Simulation summary

We ran SevenNet-l3i5+D3(BJ) (machine-learned potential) on a neutral arsenic-on-indium antisite defect (AsIn) (next to 3 As and 1 P) in In5Ga2P2As5 in Imm2 (28-atom cell, from the pure elements) and found that its formation energy is 1.2 eV. When a neutral gallium-on-vanadium antisite defect (Ga_V) (site 1 of 4) in V8GaC4 in P-1 (26-atom cell, from the pure elements) is calculated with r²SCAN, the formation energy is 2.5 eV. When a neutral Pt vacancy (4-fold site) in La2Pt3AgGe4 in P-4m2 (30-atom cell, from the pure elements) is calculated with HSE06 (remark: doubtful: it includes the strain energy of another functional's geometry), the formation energy is 2.1 eV. When a neutral Te vacancy (site 3 of 7) in Ge2Sb4STe7 in Cm (42-atom cell, from the pure elements) is calculated with mBEEF (remark: doubtful: it includes the strain energy of another functional's geometry), the formation energy is 1.1 eV. When a neutral S vacancy in In3GaS3Se3 in R3 (40-atom cell, from the pure elements) is calculated with r²SCAN, the formation energy is 2.1 eV. When a neutral yttrium-on-magnesium antisite defect (YMg) (next to 10 Mg and 2 Y) in Mg14YSn in P-6m2 (32-atom cell, from the pure elements) is calculated with rMS-RPBEl (remark: doubtful: it includes the strain energy of another functional's geometry), the formation energy is 0.3 eV. When a neutral copper-on-gallium antisite defect (CuGa) (5-fold site) in Ca2Cu4ZnGa3 in P-4m2 (30-atom cell, from the pure elements) is calculated with HSE06 (remark: doubtful: it includes the strain energy of another functional's geometry), the formation energy is 0.8 eV. When a neutral vacant mercury site (VHg) (site 1 of 3) in ordered Cd0.125Hg0.75Zn0.125S in P-42m (32-atom cell, from the pure elements) is calculated with LDA (remark: doubtful: it includes the strain energy of another functional's geometry), the formation energy is 2.9 eV. We ran HSE06 on a neutral vacant carbon site (VC) (site 2 of 3) in GeSi5C5Sn in P2 (24-atom cell, from the pure elements) (remark: doubtful: it includes the strain energy of another functional's geometry) and found that its formation energy is 1.6 eV. When a neutral N vacancy (next to 1 In and 5 Sc) in Sc5In3N8 in Cmmm (32-atom cell, from the pure elements) is calculated with PET-MAD-S 1.6+D3(BJ) (machine-learned potential), the formation energy is 3.7 eV. We ran SOGGA11 on the neutral nitrogen self-interstitial (N_i) in ordered In0.5Al0.5N in Pmn21 (32-atom cell, from the pure elements) (remark: doubtful: it includes the strain energy of another functional's geometry) and found that its formation energy is 4.7 eV. When a neutral zinc-on-palladium antisite defect (ZnPd) in Pd2AuZn3 in P4/mmm (24-atom cell, from the pure elements) is calculated with PBEsol, the formation energy is 1.2 eV.